DFT-r2SCAN predicts that amorphous Si0.8Ta0.2O2.1 on GaSb (remark: a learned potential made the glass; this method failed its lab check) has an insulator density of 3.264 g/cm3 and an insulator ε_∞ of 2.460.

DFT-r2SCAN predicts that gallium nitride with an a-Ta0.6Al0.4O2.1 overlayer (remark: a learned potential made the glass) has an insulator density of 5.587 g/cm3 and an insulator ε_∞ of 3.299.

DFT-r2SCAN gives 4H-SiC with an a-Mg0.8Si0.2O1.2 overlayer (remark: a learned potential made the glass) an insulator density of 2.799 g/cm3 and an insulator ε_∞ of 2.654.

DFT-r2SCAN gives 4H-SiC with an a-Ga0.8B0.2O1.09N0.27 overlayer (remark: a learned potential made the glass) an insulator density of 4.520 g/cm3 and an insulator ε_∞ of 3.481.

DFT-r2SCAN gives indium arsenide with an a-ZrO2 overlayer (remark: a learned potential made the glass; this method failed its lab check) an insulator density of 5.262 g/cm3 and an insulator ε_∞ of 4.525.

DFT-r2SCAN gives 4H-SiC with an a-Hf0.9Zn0.1O1.16N0.5 overlayer (remark: a learned potential made the glass) an insulator density of 9.276 g/cm3 and an insulator ε_∞ of 5.046.

DFT-r2SCAN predicts that gallium phosphide with an a-Si0.8Ga0.2O1.9 overlayer (remark: a learned potential made the glass; this method failed its lab check) has an insulator density of 2.540 g/cm3 and an insulator ε_∞ of 2.227.

DFT-r2SCAN predicts that gallium antimonide with an a-Ga0.9Zr0.1O1.55 overlayer (remark: a learned potential made the glass; this method failed its lab check) has an insulator density of 5.057 g/cm3 and an insulator ε_∞ of 3.526.

DFT-r2SCAN gives 4H-SiC with an a-Ba2La2O5 overlayer (remark: a learned potential made the glass) an insulator density of 5.266 g/cm3 and an insulator ε_∞ of 3.671.

DFT-r2SCAN gives amorphous Ge0.8Sc0.2O1.9 on GaN (remark: a learned potential made the glass) an insulator density of 3.563 g/cm3 and an insulator ε_∞ of 2.788.

DFT-r2SCAN gives gallium nitride with an a-Si0.6Zn0.4O0.97N0.42 overlayer (remark: a learned potential made the glass) an insulator density of 3.311 g/cm3 and an insulator ε_∞ of 2.963.

DFT-r2SCAN predicts that 4H-SiC with an a-Zr0.9Si0.1O1.22N0.52 overlayer (remark: a learned potential made the glass) has an insulator density of 5.112 g/cm3 and an insulator ε_∞ of 5.247.

DFT-r2SCAN gives 4H-SiC with an a-Al0.6Si0.4O0.38N0.88 overlayer (remark: a learned potential made the glass) an insulator density of 2.814 g/cm3 and an insulator ε_∞ of 3.529.

DFT-r2SCAN gives AlGaAs2 with an a-B0.7Sc0.3O1.5 overlayer (remark: a learned potential made the glass; this method failed its lab check) an insulator density of 2.281 g/cm3 and an insulator ε_∞ of 2.576.

DFT-r2SCAN predicts that amorphous Sn0.8B0.2O1.38N0.35 on 4H-SiC (remark: a learned potential made the glass) has an insulator density of 5.535 g/cm3.

DFT-r2SCAN predicts that gallium nitride with an a-Ga0.9Er0.1O1.09N0.27 overlayer (remark: a learned potential made the glass) has an insulator density of 5.572 g/cm3 and an insulator ε_∞ of 3.876.

DFT-r2SCAN gives gallium nitride with an a-Er2Si2O7 overlayer (remark: a learned potential made the glass) an insulator density of 5.603 g/cm3 and an insulator ε_∞ of 2.961.

DFT-r2SCAN gives gallium nitride with an a-Tm2O3 overlayer (remark: a learned potential made the glass) an insulator density of 8.942 g/cm3 and an insulator ε_∞ of 3.737.

DFT-r2SCAN gives amorphous SmTaO4 on 4H-SiC (remark: a learned potential made the glass) an insulator density of 7.445 g/cm3 and an insulator ε_∞ of 3.973.

DFT-r2SCAN predicts that gallium nitride with an a-Sc0.6Ga0.4O1.5 overlayer (remark: a learned potential made the glass) has an insulator density of 4.080 g/cm3 and an insulator ε_∞ of 3.762.

DFT-r2SCAN gives gallium nitride with an a-Mg0.6Y0.4O1.2 overlayer (remark: a learned potential made the glass) an insulator density of 3.967 g/cm3 and an insulator ε_∞ of 3.340.

DFT-r2SCAN predicts that amorphous P0.7Ta0.3O2.5 on GaN (remark: a learned potential made the glass) has an insulator density of 3.356 g/cm3 and an insulator ε_∞ of 2.504.

DFT-r2SCAN gives 4H-SiC with an a-BeO0.61N0.26 overlayer (remark: a learned potential made the glass) an insulator density of 2.335 g/cm3 and an insulator ε_∞ of 3.076.

DFT-r2SCAN gives amorphous La0.9Sn0.1O1.55 on GaN (remark: a learned potential made the glass) an insulator density of 6.163 g/cm3 and an insulator ε_∞ of 4.185.